Simulation summary

Within r2SCAN meta-GGA, Al1 Ge1 Si1 Y2 (Imm2) is found to have a net magnetic moment μ of 0.00 μB per atom.
Within r²SCANh, Bi1 O48 Sb31 (P1) is found to have a net magnetic moment μ of 0.00 μB per atom.
KPdVO4 (P4/n) was studied in r²SCAN+rVV10, where its net magnetic moment μ equals 0.00 μB per atom.
Within r2SCAN meta-GGA, B32 F3 Mg8 Sc24 (P3m1) (remark: the magnetic order is undecided) is found to have a net magnetic moment μ of 0.05 μB per atom.